CDA in Fdd2 | r²SCAN | distance to the next valence band 0.00 eV
sodium silver nickel bromide (Na2AgNiBr6) in P1 | HSE06 | computed least direct gap 0.85 eV
caesium hexachloromolybdate(IV) in Fm-3m | r²SCAN+U+rVV10 | shear modulus 5.9 GPa | Young's modulus 15.8 GPa | Poisson ratio 0.34 | density 3.60 g/cm³ | hydrostatic bulk modulus 16.1 GPa | universal anisotropy index 3.7
YCuGa2 in R-3m | r²SCAN | states at the Fermi level 0.34 per eV per atom
yttrium rhodium silicide (Y3Rh5Si2) in P4/mbm | r²SCAN | interband ε2 (3 eV) 8.6 | interband ε2 (5 eV) 8.8
NbFe4In in F-43m | r²SCAN (remark: metallic, and in good metals electrons carry most of the heat) | bulk over shear modulus 1.78 | longitudinal sound speed 5.62 km/s | transverse sound speed 3.18 km/s | mean sound speed 3.54 km/s | Debye temperature 438 K | minimum lattice thermal conductivity 1.2 W/(m K)
thallium strontium manganese fluoride (Tl4SrMn3F12) in Im-3m | r²SCAN+U | distance to the next valence band of its spin 0.00 eV
HfTi4Ru in C2/m | r²SCAN | electrons per atom (filled shells, Hf 5d) 3.1 | band centre from the Fermi level (filled shells, Hf 5d) -1.89 eV | electrons per atom (filled shells, Ti 3d) 2.9 | band centre from the Fermi level (filled shells, Ti 3d) -1.48 eV | electrons per atom (filled shells, Ru 4d) 7.4 | band centre from the Fermi level (filled shells, Ru 4d) -2.85 eV
strontium palladium zinc silicide (Sr2Pd6ZnSi) in C2/m | r²SCAN | nearest neighbours (Pd–Si) 2.35 Å | nearest neighbours (Pd–Zn) 2.54 Å | nearest neighbours (Sr–Pd) 3.15 Å
rubidium thallium cadmium fluoride (RbTlCdF4) in I4mm | r²SCAN | r2SCAN gap without the coupling 4.38 eV
YAgGa in Imm2 | r²SCAN | mean Bader basin volume (Y) 16.4 Å³ | mean Bader basin volume (Ag) 24.5 Å³ | mean Bader basin volume (Ga) 21.9 Å³
NiSeO4 in C2/c | r²SCAN+U | elastic constant (C11) 84.5 GPa | elastic constant (C12) 14.3 GPa | elastic constant (C13) 12.0 GPa | elastic constant (C22) 41.9 GPa | elastic constant (C23) 18.1 GPa | elastic constant (C33) 27.9 GPa
copper nickel selenide (CuNi2Se4) in Cmmm | HSE06 | computed band gap 0.00 eV
iron tetraboride in Immm | r²SCAN | field gradient Vzz (Fe) -5.72 ×10²¹ V/m² | field gradient's asymmetry (Fe) 0.28 | field gradient Vzz (B) 1.25 ×10²¹ V/m² | field gradient's asymmetry (B) 0.75 | quadrupole coupling size (B) 1.23 MHz | highest NQR line (B) 0.670 MHz
Ba3In2(PO4)4 in P21/c | r²SCAN | electrons per atom (filled shells, Ba 5p) 5.9 | band centre from the valence band top (filled shells, Ba 5p) -10.33 eV | electrons per atom (filled shells, In 5s) 0.5 | band centre from the valence band top (filled shells, In 5s) -6.17 eV | electrons per atom (filled shells, In 5p) 0.8 | band centre from the valence band top (filled shells, In 5p) -4.62 eV
rubidium scandium indium bromide (RbScIn2Br6) in R-3 | r²SCAN+rVV10 | mean Bader basin volume (Rb) 29.2 Å³ | mean Bader basin volume (Sc) 10.2 Å³ | mean Bader basin volume (In) 36.1 Å³ | mean Bader basin volume (Br) 38.9 Å³